IrV, (110) thin film, roughly 8 Å in thickness, outermost Ir sites occupied by Rh by DFT-PBEsol => net magnetic moment μ 0.05 μB per atom
Cs2PtC2 [P-3m1], Cu substituting for Pt, 1 in 6 by DFT-PBEsol (remark: doubtful: the moment doesn't fit the electron count, so bands are partly filled on this k-mesh) => calculated widest gap in the density of states around E$_F$ 0.941 eV, calculated highest occupied to lowest unoccupied eigenvalue gap 0.000 eV
NbCu$_2$ [Fd$\bar{3}$m] by DFT-PBE => density of states within about 0.4 eV of the Fermi energy 1.266 states/eV per atom
Y$_2$Sc$_2$InGa$_2$N$_7$ [Imm2] by PET-OMat-S (machine-learned potential) => highest Gamma-point phonon wavenumber of the calculated cell 620.5 cm^-1
Cd$_2$Hg$_2$S$_3$Se [P3m1] by DFT-PBE => mean atomic volume 27.4 Å³/atom
In$_2$SnSiO$_7$ [Cm], (010) facet, t$_{film}$ = 4.4 Å by DFT-PBEsol => mean nearest-neighbor separation 1.849 Å, extent of the slab's atomic coordinates along the surface normal 3.600 Å, shortest interatomic contact 1.614 Å
Zr$_2$SnGeO$_8$ [I$\bar{4}$2m] by HSE06@PBE => calculated band-gap energy 3.87 eV
ScIn2AlN4 [Cm], (010) surface, 3.4 Å film by DFT-r2SCAN => surface energy γ 1.39 J m⁻²
Lu4IrCuZn2 [R-3m] by DFT-r2SCAN => ΔE$_f$ -0.56 eV/atom
Ga$_2$NAs [P3m1], (11$\bar{2}$0) facet, t$_{film}$ = 5.4 Å by DFT-PBE => conduction band minimum below the vacuum level 4.56 eV
Co$_4$HfZrSi$_4$ [Cmmm] by DFT-PBEsol => bulk modulus B$_0$ 203 GPa
zinc-blende SnC [F-43m], (110) surface, 7.1 Å film, hydrogen-capped by DFT-PBEsol => ionization potential (IP) 4.56 eV
SiSn [Pmm2], (100) surface, 10.7 Å film, hydrogen-capped by PET-OMat-S (machine-learned potential) => surface energy referenced to the bulk and molecular H$_2$ 0.140 J m⁻²
Ta$_3$Ge$_5$Si [C2], Hf$_{\mathrm{Ta}}$ (next to 7 Ge and 3 Si), substituted fraction x = 1/9 by DFT-r2SCAN => density of states within about 0.4 eV of the Fermi energy 0.287 states/eV per atom
WMoN2 [P63/mmc] by AM05 => density of states within about 0.4 eV of the Fermi energy 0.411 states/eV per atom
LiSbSe2 [Cm], (010) surface, 8.6 Å film by HSE06@PBE => ionization potential (IP) 5.22 eV